Calculated properties

Q: What does HSE06 give for GaSc3 in I4/mmm?
A: The enthalpy of formation is -0.33 eV/atom.

Task: estimate the PBEsol result for TaBaO3 in Pm-3m.
Answer: maximum zone-centre vibrational frequency of the computational cell 737.8 cm^-1, ν (Hill average) 0.289, polycrystalline longitudinal elastic wave velocity v_l 6.023 km s⁻¹, transverse acoustic velocity v_T in polycrystalline form 3.283 km s⁻¹ and Debye characteristic temperature from elastic data 457.8 K

Task: estimate the r²SCAN result for Al5InP6 in P3m1.
Answer: lowest Γ-point phonon frequency excluding acoustic modes (imaginary reported as negative) 49.98 cm^-1, average lattice thermal conductivity at 300 K 42.66 W/(m K), phonon thermal conductivity perpendicular to the c-axis at 300 K 56.23 W/(m K) and average κ_L at 300 K (isotopically pure) 42.71 W/(m K)

Q: What does rMS-RPBEl give for PbSnHf4As6 in I-42m?
A: The computed bandgap is 0.00 eV.